Simulation summary

Compound  Space group  System  Functional  Remark  Result
beta-SiBr<sub>4</sub>  -  -  r2SCAN meta-GGA  -  directionally averaged hole effective mass (harmonic mean) 2.527 mₑ
La<sub>2</sub>ScAlO<sub>6</sub>  R-3  -  SCAN  doubtful  directionally averaged hole effective mass (harmonic mean) 1.064 mₑ
cristobalite-type BPO4  I-4  -  BLYP  doubtful  directionally averaged hole effective mass (harmonic mean) 3.963 mₑ
PbTi2SnO6  P4/mmm  at 1.5 GPa  DFT (PBEsol)  -  directionally averaged hole effective mass (harmonic mean) 0.382 mₑ
SnO<sub>2</sub>  P3<sub>1</sub>21  -0.5% biaxial strain in the (10-10) plane  DFT (PBE)  doubtful  directionally averaged hole effective mass (harmonic mean) 7.690 mₑ
tetragonal AgInS<sub>2</sub>  -  -3% biaxial strain in the (110) plane, other dimensions held  r2SCAN meta-GGA  -  directionally averaged hole effective mass (harmonic mean) 0.362 mₑ; strain energy per atom 19.17 meV per atom; mean biaxial stress (tension positive) -4.407 GPa
W2Mo2Se7Te  P3m1  -  GFN1-xTB (tight binding)  -  directionally averaged hole effective mass (harmonic mean) 0.727 mₑ; Voigt–Reuss–Hill shear modulus 34.03 GPa; VRH-averaged elastic modulus E 84.24 GPa; elastic constant C<sub>11</sub> 155.9 GPa; elastic constant C<sub>12</sub> 18.66 GPa
LaYAl<sub>2</sub>O<sub>6</sub>  P4/mmm  +2.25% shear strain between [110] and [001]  vdW-DF-cx  -  directionally averaged hole effective mass (harmonic mean) 0.843 mₑ